DFT results

[hybrid DFT (HSE06)] Mg3STe2 in No. 156: calculated smallest direct gap = 2.477 eV
[GW (G0W0 from PBEsol)] C5H10N2O5 in No. 15, at 1.5 GPa: calculated smallest direct gap = 7.805 eV
[DFT (PBEsol)] Ca4Sn2S3O5 in No. 6, biaxial ε∥ = -0.5%, (001) plane: energy relative to the unstrained cell = 0.489 meV/atom, mean in-plane stress, positive in tension = -0.742 GPa
[CHGNet 0.3.0+D3(BJ) (machine-learned potential)] beta-GaS in No. 194, +0.75% strain applied along the [11-20] axis: energy relative to the unstrained cell = 0.262 meV/atom, uniaxial stress, positive in tension = 0.617 GPa
[DFT-LDA] Li2CdGe in No. 225: formation energy = -0.33 eV/atom
[MACE-MPA-0 (machine-learned potential)] Al3BP3Sb in No. 38: shear modulus (Hill average) = 40.81 GPa, Young's modulus (Hill average) = 106.3 GPa, Poisson's ratio (Hill average) = 0.303, Vickers hardness (empirical estimate) = 6.162 GPa, longitudinal speed of sound in a polycrystal = 6.784 km/s, transverse speed of sound in a polycrystal = 3.609 km/s
[PBEsol+SOC] tetragonal YC2, +1% strain applied along the [110] axis: density of states within about 0.2 eV of the Fermi level = 0.249 states/eV per atom, mean Fermi velocity = 9.446 10⁵ m/s, energy relative to the unstrained cell = 0.853 meV/atom, uniaxial stress, positive in tension = 2.072 GPa
[DFT (PBEsol)] PbSnO3 in No. 227, at 4 GPa: density of states within about 0.4 eV of the Fermi level = 0.572 states/eV per atom
[DFT (r2SCAN)] MgGa2Te4 in No. 39: density = 4.915 g/cm³, mean distance to the nearest neighbour = 2.640 Å, lattice constant a = 8.785 Å, lattice constant b = 8.663 Å, lattice constant c = 11.97 Å
[DFT (r2SCAN)] Au2CuGa in No. 123, keeping the Pt2CuGa lattice: density of states within about 0.2 eV of the Fermi level = 0.272 states/eV per atom, mean Fermi velocity = 11.50 10⁵ m/s
[WC] SrB2S4 in No. 148, biaxial ε∥ = +1%, (0001) plane: calculated smallest direct gap = 2.945 eV
[DFT (r2SCAN)] Mn3FePt4 in No. 123 (remark: not the ground state): volume = 14.7 Å³/atom